{"formula": "GaAlO3", "sg": "R3c", "case": "+0.8% biaxial strain in the (0001) plane", "xc": "GLLB-SC", "conduction-band effective mass [m_e]": 0.37}
{"formula": "BrClCs2I4Sn", "sg": "I4mm", "xc": "r2SCAN+D3(BJ)", "conduction-band effective mass [m_e]": 0.31}
{"formula": "O4SiTi", "sg": "P-3m1", "case": "at a pressure of 6 GPa", "xc": "LDA", "conduction-band effective mass [m_e]": 1.15}
{"formula": "InF3", "sg": "Pnma", "xc": "PBE", "conduction-band effective mass [m_e]": 0.37}
{"formula": "Bi2SeTe2", "case": "free-standing 2D crystal, +2.4% in-plane biaxial strain", "xc": "r2SCAN+D3(BJ)", "conduction-band effective mass [m_e]": 0.10}
{"formula": "Ba3O6W", "sg": "R-3", "case": "biaxially strained by +1.6% in the (0001) plane, cell otherwise fixed", "xc": "PBEsol", "conduction-band effective mass [m_e]": 1.01}
{"formula": "PbCdI4", "sg": "P3m1", "xc": "optB88-vdW+U", "conduction-band effective mass [m_e]": 0.51}
{"formula": "ordered In0.25Ga0.75N", "sg": "P3m1", "case": "-3% [0001] uniaxial strain, lateral dimensions fixed", "xc": "PBE+D3(BJ)", "conduction-band effective mass [m_e]": 0.14}
{"formula": "AlIn2O6Sc", "sg": "R3", "case": "-4.5% [0001] uniaxial strain, lateral dimensions fixed", "xc": "PBEsol", "conduction-band effective mass [m_e]": 0.33}
{"formula": "Ga3Al2Sb5", "sg": "C2", "xc": "PBE", "conduction-band effective mass [m_e]": 0.02}
{"formula": "CsPbFBr2", "sg": "P4/mmm", "case": "-1.5% uniaxial strain along [110]", "xc": "PBE", "conduction-band effective mass [m_e]": 0.26}
{"formula": "CdPbS2", "sg": "R3m", "xc": "PBE", "conduction-band effective mass [m_e]": 0.74}
{"formula": "BaO6PbSrTi", "sg": "Pmm2", "case": "(001)-plane biaxial strain: +2.4%", "xc": "r2SCAN", "conduction-band effective mass [m_e]": 0.44}
{"formula": "Zn2SnGeO6", "sg": "C2/m", "case": "-2% uniaxial strain along [001]", "xc": "PBEsol", "conduction-band effective mass [m_e]": 0.22}
{"formula": "Rb4HgP2", "sg": "R-3m", "xc": "PBEsol", "conduction-band effective mass [m_e]": 0.28}
{"formula": "Al2GaInO6", "sg": "R3", "case": "at a pressure of 7.5 GPa", "xc": "rSCAN", "conduction-band effective mass [m_e]": 0.34}